Computed values

Formula & Symmetry & Case & Functional & Result \\
\hline
Cd4SnS4Se & R3m & (11-20) surface, 7.8 Å film & LDA & calculated direct band gap 0.566 eV \\
Fe4Cu2Al3Ga3 & I4/mmm & - & r2SCAN & calculated E_gap 0.00 eV \\